Simulation summary

[r2SCAN with spin–orbit coupling] tristrontium tellurate [P-1]: energy separation of the spin-split valence bands = 0.00 meV, k-linear spin-splitting coefficient of the valence band = 0.00 eV Å, energy separation of the spin-split conduction bands = 0.00 meV, conduction-band spin-splitting coefficient α = 0.00 eV Å
[r2SCAN with spin–orbit coupling] Rb2LiSbF6 [Fm-3m]: energy separation of the spin-split valence bands = 0.00 meV, k-linear spin-splitting coefficient of the valence band = 0.00 eV Å, energy separation of the spin-split conduction bands = 0.00 meV, conduction-band spin-splitting coefficient α = 0.00 eV Å
[r2SCAN with spin–orbit coupling] C14H11O4Rb [C2/c]: energy separation of the spin-split valence bands = 0.00 meV, k-linear spin-splitting coefficient of the valence band = 0.00 eV Å, energy separation of the spin-split conduction bands = 0.00 meV, conduction-band spin-splitting coefficient α = 0.00 eV Å
[r2SCAN with spin–orbit coupling] aluminium orthoborate [Pnma]: energy separation of the spin-split valence bands = 0.00 meV, k-linear spin-splitting coefficient of the valence band = 0.00 eV Å, energy separation of the spin-split conduction bands = 0.00 meV, conduction-band spin-splitting coefficient α = 0.00 eV Å
[r2SCAN with spin–orbit coupling] cadmium sulphite [R-3]: energy separation of the spin-split valence bands = 0.00 meV, k-linear spin-splitting coefficient of the valence band = 0.00 eV Å, energy separation of the spin-split conduction bands = 0.00 meV, conduction-band spin-splitting coefficient α = 0.00 eV Å
[r2SCAN with spin–orbit coupling] C13H11N3O2Os [P-1]: energy separation of the spin-split valence bands = 0.00 meV, k-linear spin-splitting coefficient of the valence band = 0.00 eV Å, energy separation of the spin-split conduction bands = 0.00 meV, conduction-band spin-splitting coefficient α = 0.00 eV Å
[r2SCAN with spin–orbit coupling] LiInBr4 [P-42c]: energy separation of the spin-split valence bands = 0.00 meV, energy separation of the spin-split conduction bands = 0.00 meV
[r2SCAN with spin–orbit coupling] C16H14BN6Tl [P21]: energy separation of the spin-split valence bands = 4 meV, energy separation of the spin-split conduction bands = 30 meV, conduction-band spin-splitting coefficient α = 0.31 eV Å
[r2SCAN with spin–orbit coupling] LaZnGeBr [R-3m]: energy separation of the spin-split valence bands = 0.00 meV, k-linear spin-splitting coefficient of the valence band = 0.00 eV Å, energy separation of the spin-split conduction bands = 0.00 meV, conduction-band spin-splitting coefficient α = 0.00 eV Å
[r2SCAN with spin–orbit coupling] Cs2Pb2S3 [P21/c]: energy separation of the spin-split valence bands = 0.00 meV, k-linear spin-splitting coefficient of the valence band = 0.00 eV Å, energy separation of the spin-split conduction bands = 0.00 meV, conduction-band spin-splitting coefficient α = 0.00 eV Å
[r2SCAN with spin–orbit coupling] KLiHfF6 [P-31c]: energy separation of the spin-split valence bands = 0.00 meV, k-linear spin-splitting coefficient of the valence band = 0.00 eV Å, energy separation of the spin-split conduction bands = 0.00 meV, conduction-band spin-splitting coefficient α = 0.00 eV Å
[r2SCAN with spin–orbit coupling] hexagonal yttrium(III) hydride [P-3c1]: energy separation of the spin-split valence bands = 0.00 meV, k-linear spin-splitting coefficient of the valence band = 0.00 eV Å, energy separation of the spin-split conduction bands = 0.00 meV, conduction-band spin-splitting coefficient α = 0.00 eV Å
[r2SCAN with spin–orbit coupling] ordered KMg0.5Zn0.5F3 [P4/mmm]: energy separation of the spin-split valence bands = 0.00 meV, k-linear spin-splitting coefficient of the valence band = 0.00 eV Å, energy separation of the spin-split conduction bands = 0.00 meV, conduction-band spin-splitting coefficient α = 0.00 eV Å
[r2SCAN with spin–orbit coupling] C14H10O2 [P-1]: energy separation of the spin-split valence bands = 0.00 meV, k-linear spin-splitting coefficient of the valence band = 0.00 eV Å, energy separation of the spin-split conduction bands = 0.00 meV, conduction-band spin-splitting coefficient α = 0.00 eV Å
[r2SCAN with spin–orbit coupling] Y6ZnGe2S14 [P3]: energy separation of the spin-split valence bands = 32 meV, energy separation of the spin-split conduction bands = 2 meV
[r2SCAN with spin–orbit coupling] NaTlPb2Br6 [R3]: energy separation of the spin-split valence bands = 15 meV, k-linear spin-splitting coefficient of the valence band = 0.38 eV Å, energy separation of the spin-split conduction bands = 170 meV, conduction-band spin-splitting coefficient α = 1.1 eV Å